Calculated properties

A metal with a share of the trapped electrons at an O vacancy (charge 0) in amorphous 4:1:1 indium-gallium-zinc oxide was studied in r2SCAN (remark: such values missed their lab check; a learned potential made the glass; some sites aren't minima in HSE06), where its size of the quadrupole coupling C_Q of ⁷¹Ga (mean over 8 sites where that is Ga) equals 16.3 MHz, its size of the quadrupole coupling C_Q of ⁷¹Ga (lowest of 8 sites where that is Ga) equals 9.7 MHz, its size of the quadrupole coupling C_Q of ⁷¹Ga (highest of 8 sites where that is Ga) equals 22.2 MHz and its scatter (1σ) of the size of the quadrupole coupling C_Q of ⁷¹Ga (over 8 sites where that is Ga) equals 4.3 MHz. The nearest metal to an H on metal at an O vacancy holding two H (charge 0) in amorphous Ga2O3 was studied in r2SCAN (remark: such values missed their lab check; a learned potential made the glass), where its size of the quadrupole coupling C_Q of ⁷¹Ga (mean over 16 sites where that is Ga) equals 21.8 MHz, its size of the quadrupole coupling C_Q of ⁷¹Ga (lowest of 16 sites where that is Ga) equals 4.6 MHz, its size of the quadrupole coupling C_Q of ⁷¹Ga (highest of 16 sites where that is Ga) equals 40.3 MHz, its scatter (1σ) of the size of the quadrupole coupling C_Q of ⁷¹Ga (over 16 sites where that is Ga) equals 10.4 MHz, its size of the quadrupole coupling C_Q of ⁷¹Ga (mean over the 7 sites where it's bonded to 3 O and 1 H) equals 22.1 MHz and its size of the quadrupole coupling C_Q of ⁷¹Ga (mean over the 7 sites where it's bonded to 4 O and 1 H) equals 23.6 MHz. The nearest metal to an H on metal at an O vacancy holding two H (charge +2) in amorphous In-Ga mixed oxide with a molar In-to-Ga ratio of 1:2 was studied in r2SCAN (remark: such values missed their lab check; a learned potential made the glass; some sites aren't minima in HSE06; some sites include a lasting rearrangement of the glass), where its size of the quadrupole coupling C_Q of ⁷¹Ga (mean over 8 sites where that is Ga) equals 25.4 MHz, its size of the quadrupole coupling C_Q of ⁷¹Ga (lowest of 8 sites where that is Ga) equals 12.5 MHz, its size of the quadrupole coupling C_Q of ⁷¹Ga (highest of 8 sites where that is Ga) equals 37.4 MHz, its scatter (1σ) of the size of the quadrupole coupling C_Q of ⁷¹Ga (over 8 sites where that is Ga) equals 8.1 MHz, its size of the quadrupole coupling C_Q of ⁷¹Ga (mean over the 4 sites where it's bonded to 3 O and 1 H) equals 22.5 MHz and its size of the quadrupole coupling C_Q of ⁷¹Ga (mean over the 4 sites where it's bonded to 4 O and 1 H) equals 28.2 MHz.